DFT results

crystal & space group & system & method & Néel temperature from HSE06 energy mapping [K] \\
\hline
CaV$_{4}$O$_{9}$ & P4/n, No. 85 & transition: Néel & HSE06 fit to orders, Monte Carlo & 11 \\